AgHg2GaS4 [I-42m, tetragonal], (101)-oriented surface | DFT (r2SCAN) | surface energy 0.29 J m-2
Lu3GeSe2 [Immm], (105) surface | r²SCAN+rVV10 | surface energy 0.96 J m-2
K2CuP [Cmcm, orthorhombic], (100)-oriented surface | DFT (r2SCAN) | surface energy 0.30 J m-2
GaSn2Bi [R3m, rhombohedral], (10-14)-oriented surface | r²SCAN+rVV10 | surface energy 0.68 J m-2
Au3Ga(NO2)4(NO3)16 [P-1], (10-1) surface | r²SCAN+rVV10 | surface energy 0.26 J m-2
LiSnSbSe3 [P3m1, trigonal], (10-12)-oriented surface | r²SCAN+rVV10 | surface energy 0.30 J m-2
Sr3AlO4F [I4/mcm, tetragonal], (101)-oriented surface | DFT (r2SCAN) | surface energy 0.90 J m-2
Ta2Cu [I4/mcm, tetragonal], (332)-oriented surface | DFT (r2SCAN) | surface energy 2.63 J m-2